PBEsol+D3(BJ) run on GaInCu2Te4 in Amm2 (remark: doubtful: it includes the strain energy of another functional's geometry) finished: energy relative to the I-42m order = 8.416 meV/atom
PET-OMAD-S (machine-learned potential) run on Ga2MgSiAs4 in Aem2 finished: energy relative to the I-42m order = 22.52 meV/atom
HSE06 run on Hg3MgSe4 in Amm2 (remark: doubtful: it includes the strain energy of another functional's geometry) finished: energy relative to the I-42m order = 1.240 meV/atom
LDA run on InHg2AgSe4 in Ama2 (remark: doubtful: it includes the strain energy of another functional's geometry) finished: energy relative to the I-42m order = 6.480 meV/atom
HSE06 run on Ag3BiSe4 in Pc (remark: doubtful: it includes the strain energy of another functional's geometry) finished: energy relative to the I-42m order = 67.68 meV/atom
HSE06 run on Cu3SbSe4 in Pmm2 (remark: doubtful: it includes the strain energy of another functional's geometry) finished: energy relative to the I-42m order = 116.8 meV/atom
LDA run on AlInCu2Se4 in Ama2 (remark: doubtful: it includes the strain energy of another functional's geometry) finished: energy relative to the I-42m order = 32.73 meV/atom
HSE06 run on Ag3BiO4 in Amm2 (remark: doubtful: it includes the strain energy of another functional's geometry) finished: energy relative to the I-42m order = 72.62 meV/atom
PET-OMat-S+D3(BJ) (machine-learned potential) run on CdCu2SiTe4 in C2 finished: energy relative to the I-42m order = 19.91 meV/atom
r²SCAN run on AlZn2CuTe4 in Aem2 finished: energy relative to the I-42m order = 10.88 meV/atom
HSE06 run on Zn2HgMgTe4 in Aem2 finished: energy relative to the I-42m order = -1.824 meV/atom
LDA run on LiCuAg2Cl4 in Amm2 (remark: doubtful: it includes the strain energy of another functional's geometry) finished: energy relative to the I-42m order = 0.405 meV/atom
LDA run on SnHgCu2Te4 in Ama2 (remark: doubtful: it includes the strain energy of another functional's geometry) finished: energy relative to the I-42m order = 12.34 meV/atom
GGA-PBEsol run on Hg2SeTe in P-4m2 finished: energy relative to the I-42m order = 3.915 meV/atom
r2SCAN+rVV10 run on Fe2AgSbTe4 in Ama2 (remark: not the ground state; doubtful: it includes the strain energy of another functional's geometry) finished: energy relative to the I-42m order = -9.289 meV/atom
r²SCAN run on Cu4Lu3YC4 in Cmmm finished: energy relative to the I-42m order = 1.882 meV/atom
HSE06 run on ZnHg3Te4 in Amm2 (remark: doubtful: it includes the strain energy of another functional's geometry) finished: energy relative to the I-42m order = 6.783 meV/atom
GFN1-xTB (tight binding) run on MgCu2Cl4 in C2 finished: energy relative to the I-42m order = 0.809 meV/atom
HSE06 run on CdCu2SiS4 in C2 (remark: doubtful: it includes the strain energy of another functional's geometry) finished: energy relative to the I-42m order = 16.86 meV/atom
PBE0 run on CdAg2SiTe4 in Aem2 (remark: doubtful: it includes the strain energy of another functional's geometry) finished: energy relative to the I-42m order = 95.14 meV/atom
r2SCAN+rVV10 run on Zn2CrS4 in Ama2 (remark: doubtful: it includes the strain energy of another functional's geometry) finished: energy relative to the I-42m order = 132.4 meV/atom
r²SCAN run on CuAg2SbSe4 in Pmm2 (remark: doubtful: it includes the strain energy of another functional's geometry) finished: energy relative to the I-42m order = 75.28 meV/atom
HSE12s run on GaHg2NaS4 in P1 (remark: doubtful: it includes the strain energy of another functional's geometry) finished: energy relative to the I-42m order = 27.06 meV/atom
PET-OMat-S (machine-learned potential) run on Ni3GeS4 in Pmm2 finished: energy relative to the I-42m order = 28.89 meV/atom
r²SCAN run on Cd2GeSe4 in Ama2 finished: energy relative to the I-42m order = 106.4 meV/atom
r²SCAN run on CdCu2GeS4 in Aem2 finished: energy relative to the I-42m order = 24.16 meV/atom
LDA run on AlAgMg2S4 in I-4 (remark: doubtful: it includes the strain energy of another functional's geometry) finished: energy relative to the I-42m order = 9.432 meV/atom
sX-LDA run on Bi4Mg2CaSrCs4 in P1 (remark: doubtful: it includes the strain energy of another functional's geometry) finished: energy relative to the I-42m order = -0.948 meV/atom
r²SCAN run on Hg2CdMgSe4 in Amm2 finished: energy relative to the I-42m order = 1.026 meV/atom
r²SCAN run on ScCuBe2Te4 in C2 finished: energy relative to the I-42m order = -10.88 meV/atom
RPA@r2SCAN run on Ga2MgGeN4 in Pmm2 finished: energy relative to the I-42m order = 59.68 meV/atom
HSE06 run on InMg2NaSe4 in C2 (remark: doubtful: it includes the strain energy of another functional's geometry) finished: energy relative to the I-42m order = 12.43 meV/atom